Simulation summary

| compound | symmetry | functional | remark | result |
|---|---|---|---|---|
| TaScCa2O6 | I4/m, No. 87 | AM05 | doubtful | hole conductivity effective mass (directional harmonic mean) 0.792 m_0 |
| Pt2Ti2GeSi | R3m, No. 160 | r2SCAN | - | hole conductivity effective mass (directional harmonic mean) 0.656 m_0 |
| AuBS2 | I-42d, No. 122 | r²SCAN+D3(BJ) | - | hole conductivity effective mass (directional harmonic mean) 0.645 m_0 |
| Al3Ga3B2P8 | R3m, No. 160 | PBEsol | - | hole conductivity effective mass (directional harmonic mean) 0.333 m_0; G_VRH 55.09 GPa; modulus of elasticity (Hill average) 138.7 GPa; C11 167.6 GPa; C12 55.64 GPa |
| CdLiCsTeSe | C2221, No. 20 | LDA | - | hole conductivity effective mass (directional harmonic mean) 0.386 m_0; highest zone-center phonon frequency of the computed cell 341.2 1/cm |
| Cd2Zn2SeTe3 | Amm2, No. 38 | GLLB-SC | - | hole conductivity effective mass (directional harmonic mean) 0.197 m_0 |
| La2MgSiO6 | I4/m, No. 87 | r²SCAN+D3(BJ)-ATM | - | hole conductivity effective mass (directional harmonic mean) 1.530 m_0 |
| Sr3SiO | Imma, No. 74 | r2SCAN | - | hole conductivity effective mass (directional harmonic mean) 0.136 m_0 |
| Zn4Be4S7Se | P3m1, No. 156 | r²SCAN+SOC | - | hole conductivity effective mass (directional harmonic mean) 0.610 m_0 |
| LuHfNO2 | I212121 | r2SCAN | - | hole conductivity effective mass (directional harmonic mean) 0.969 m_0 |
| Pb2K2Se3 | C2/m, No. 12 | BLYP | doubtful | hole conductivity effective mass (directional harmonic mean) 0.969 m_0 |
| TaS2H | R3m, No. 160 | SCAN+rVV10 | - | hole conductivity effective mass (directional harmonic mean) 0.834 m_0 |